DFT results

HSE06 predicts that Ba10In12OSe9 [Cm] has a theoretical band gap of 0.0 eV.
r²SCAN+rVV10 gives La₂Bi [#139] a maximum on-site magnetic moment of 0.24 μB, a μ0M of 0.11 T, an absolute DOS spin polarization at EF of 15 % and an energy of the lowest non-ferromagnetic order relative to the ferromagnetic state of 4.3 meV per magnetic atom.
r²SCAN+U gives Mn₆In₂O₉ [#162] a mass density of 5.80 g/cm³ and an E_compound − E_competing phases of 53 meV per atom.
r2SCAN predicts that a (0 0 1)-oriented surface of SrYCu₄ [#12] has a WF of 2.3 eV.
r2SCAN gives Zr₂GePS₂ [#115] a theoretical band gap of 0.0 eV.
r2SCAN predicts that Fe₇Pd₃ [#2] has a compression modulus of 175 GPa.
r²SCAN+rVV10 gives In₃GaSnSe₃S [#205] a formation energy per atom of -0.6 eV/atom.
r2SCAN gives Mn₃Ir [#194] a total magnetic moment per atom of 1.0 μB per atom.